Calculated properties

1. PMCA SnZnCu<sub>2</sub>Se<sub>4</sub>: MACE-MPA-0 (machine-learned potential) formation enthalpy -0.40 eV/atom [observed: SnZnCu2Se4 (I-4): formation enthalpy -0.50773 eV/atom (298 K, calorimetry from elements)]
2. HfYB<sub>4</sub> (hafnium yttrium boride) (Pmmm, #47): DFT (LDA) formation enthalpy -0.85 eV/atom
3. Ca<sub>3</sub>Nb<sub>2</sub>O<sub>8</sub> (calcium niobium oxide) (R-3m, #166): DFT-r2SCAN formation enthalpy -3.11 eV/atom
4. LaCuPb (P63mc): optPBE-vdW formation enthalpy -0.46 eV/atom
5. intermetallic Sr<sub>2</sub>RuGa (R3m, #160): r2SCAN+SOC formation enthalpy -0.23 eV/atom
6. ordered Zn<sub>0.25</sub>Cd<sub>0.75</sub>P<sub>2</sub> (P1, #1): DFT-PBEsol formation enthalpy -0.14 eV/atom
7. intermetallic Co<sub>4</sub>NiAu (P4/mmm, #123): DFT-PBEsol formation enthalpy 0.13 eV/atom
8. In4GaN5 (Immm): DFT-PBEsol formation enthalpy 0.15 eV/atom
9. Ag<sub>2</sub>CaCl<sub>4</sub> (silver calcium chloride) (C2/m, #12): MACE-MPA-0 (machine-learned potential) formation enthalpy -1.40 eV/atom
10. La3O4I (P4/mmm): DFT-r2SCAN formation enthalpy -3.49 eV/atom
11. ordered Ge<sub>0.75</sub>Sn<sub>0.25</sub>C (P-6m2, #187): rev-vdW-DF2 formation enthalpy 1.07 eV/atom
12. MgAg<sub>2</sub>TiSe<sub>4</sub> (magnesium silver titanium selenide) (I-4, #82): DFT-HSE06 formation enthalpy -0.86 eV/atom
13. Y2Au2Ga (Cmmm): r2SCAN+rVV10 formation enthalpy -0.82 eV/atom
14. Pb2CdSn3Se6 (C2/m): rSCAN (remark: doubtful: it includes the strain energy of another functional's geometry) formation enthalpy -0.53 eV/atom
15. ScIn2Ga2N5 (Imm2): DFT-HSE06 formation enthalpy -0.48 eV/atom
16. Mo2WTiSi4 (Pmm2): DFT-HSE06 formation enthalpy -0.26 eV/atom